Q: What does rSCAN give for SnSe2 in Pa-3 (remark: doubtful: it includes the strain energy of another functional's geometry)?
A: The energy relative to the I4/mcm structure is -16.91 meV/atom.